Calculated properties

Q: What does r2SCAN molecular dynamics give for one impact of a neutral 50 eV Xe atom on fluorinated ($\bar{1}$11) surface of monoclinic HfO$_2$ with 18.3 fluorine atoms per square nanometer (incidence: normal, impact parameters: 1.14 Å (F, 1.0 Å above origin) and 1.30 Å (Hf, 0.5 Å below origin), slab temperature: 0 K, depth origin: topmost host atom, positive downward) (remark: one trajectory, not a mean)?
A: The potential energy gained by the system at time 49.6 fs is 20.41 eV, the potential energy gained by the system at time 53.7 fs is 20.38 eV, the potential energy gained by the system at time 113.8 fs is 29.21 eV, the potential energy gained by the system at time 221.5 fs is 25.62 eV, the potential energy gained by the system at time 310.7 fs is 21.02 eV and the potential energy gained by the system at time 370.5 fs is 18.29 eV.